Calculated properties

1. GeTiCSn [Pmm2], +1% biaxial strain in the (001) plane: PET-OMAD-S (machine-learned potential) volume 19.2 Å³/atom
2. CdZnS₂ (cadmium zinc sulfide) [P3m1], +1% biaxial strain in the (10-10) plane: vdW-DF-C09 hole mass (harmonic mean over directions) 0.448 m_e, energy relative to the unstrained cell 1.419 meV/atom, mean in-plane stress, positive in tension 0.989 GPa
3. β-AlCo: SCAN density of states within about 0.2 eV of the Fermi level 0.412 states/eV per atom, mean Fermi velocity 3.022 10⁵ m/s
4. LiO₄I [I4₁/a]: PBE0@PBE calculated band gap 4.90 eV